DFT results

Calculations on Li₆BiSb [No. 12] with DFT-PBEsol yield an average distance between Bi and its 11 nearest neighbours of 2.917 Å and an average distance between Sb and its 11 nearest neighbours of 2.888 Å.